{"formula": "Fe2LaBaO6", "sg": "Fm-3m, cubic", "xc": "DFT (LDA)", "remark": "doubtful: the cell and its end members may not have kept one structure", "ΔE_mix vs. Pm-3m BaFeO3 and Pm-3m LaFeO3 [meV atom⁻¹]": -26.34}